Compound & Symmetry & System & Theory & Result \\
\hline
ordered Ge$_{0.5}$Si$_{0.5}$O$_{2}$ & P2$_{1}$, no. 4 & +2% biaxial strain in the (001) plane & HSE06@PBE & calculated lowest direct bandgap 6.238 eV \\
SnCl$_{4}$ & P$\bar{4}$3m, no. 215 & - & DFT (LDA) & ν (Hill average) 0.277 \\